crystal	space group	system	theory	remark	result
WCo4Al	P-3m1, no. 164	-	DFT (PBEsol)	-	polycrystalline shear wave velocity 3.075 km/s; elastic Debye temperature θD 454.6 K
Ta4V3Rh	P4/mmm, no. 123	vanadium-site Mo (site 3 of 3), 1 out of 12	hybrid DFT (HSE06)	-	substitutional energy -0.5 eV
Ti3TaAl8	Amm2, no. 38	Ti-site Ag (site 1 of 3), 1 out of 9	hybrid DFT (HSE06)	doubtful: it includes the strain energy of another functional's geometry	substitutional energy 1.9 eV
Sc2Rh5CuB2	P4/mbm	Ni substituting for Cu, 1 in 4	DFT (PBEsol)	-	substitutional energy 0.3 eV
MgHfN2	R-3m, no. 166	N-site Si, 1 out of 14	GAM	doubtful	net spin magnetization integrated over the cell 0.482 Bohr magnetons; maximum spin magnetic moment on a single atom 0.093 Bohr magnetons
ordered In0.2Al0.8As0.4Sb0.6	Cm, no. 8	-	hybrid DFT (HSE06)	-	mean atomic volume 28 Å³ per atom
Ti6NiAs2	-	film, in (10-10) orientation,, thickness: approx. 12 Å, indexing: ordered cell	DFT (r2SCAN)	-	D(E) averaged from about 0.2 eV below to about 0.2 eV above EF 0.773 states/eV per atom; spin polarization near the Fermi level 12.12 %; maximum spin magnetic moment on a single atom 0.863 Bohr magnetons
Pb5CdS3Se3	Pmm2, no. 25	S-site I (site 1 of 3), 1 out of 6	hybrid DFT (HSE06)	-	substitutional energy 0.9 eV